Calculated properties

According to optB88-vdW//rev-vdW-DF2, the H-elimination step cyclo[C(CH)CCCCHCH]* → cyclo[C(C)CCCCHCH]* + H* on an Ru(10-15) slab (remark: not checked against measurements) has a ΔrE for separately adsorbed species of 0.06 eV.
At the optB88-vdW//rev-vdW-DF2 level, the reaction CH3N* → CH2N* + H* on Mo(321) (remark: not checked against measurements) shows a ΔrE for separately adsorbed species of -0.48 eV.
At the rev-vdW-DF2//r2SCAN+rVV10 level, the etch step (*O)2SiF2 + H(g) → (*O)SiHF2 + *O• (H• breaking the Si-O back bond, from the Si side; once the site has reacted with 1 HF) on α-cristobalite SiO2(101) with 4.9 F per nm² (1.63 nm² cell) (remark: not checked against measurements; other bonds change too) shows a reaction energy with the separated reactants as the zero of energy of 1.53 eV.